Computed values

## trigonal WSc6Sb2 (P31m), neutral antimony-site vacancy (V_Sb), 27-atom cell, from the pure elements
r²SCAN+D3(BJ)-ATM results
energy of formation: 4.20 eV

## tetragonal Rh4WMg3 (I4/mmm), neutral antisite rhodium on the tungsten sublattice (Rh_W), 32-atom cell, from the pure elements
r²SCAN+SOC results
remark: doubtful: it includes the strain energy of another functional's geometry
energy of formation: 0.91 eV

## monoclinic AlZnCa6 (C2/m), neutral calcium-site vacancy (V_Ca) (13-fold site), 32-atom cell, from the pure elements
r2SCAN meta-GGA results
energy of formation: 1.87 eV

## SbGaTe3 (P-1), neutral Ga-on-Te antisite (site 3 of 3), 30-atom cell, from the pure elements
r²SCAN+D3(BJ) results
energy of formation: 0.76 eV

## tetragonal InRh5Sc4 (P4/mmm), neutral antisite scandium on the rhodium sublattice (Sc_Rh) (next to 8 Sc), 40-atom cell, from the pure elements
DFT (PBEsol) results
energy of formation: 2.92 eV

## monoclinic La4As3Se (P2/c), neutral lanthanum-site vacancy (V_La) (next to 4 As and 2 Se), 32-atom cell, from the pure elements
HSE06 hybrid DFT results
remark: doubtful: it includes the strain energy of another functional's geometry
energy of formation: 4.70 eV

## orthorhombic Si13C (Imm2), neutral antisite carbon on the silicon sublattice (C_Si) (site 3 of 7), 28-atom cell, C-rich
r2SCAN meta-GGA results
energy of formation: 2.23 eV

## tetragonal Ru2NbTi (P4/mmm), neutral antisite titanium on the niobium sublattice (Ti_Nb), 32-atom cell, from the pure elements
r2SCAN meta-GGA results
energy of formation: -1.25 eV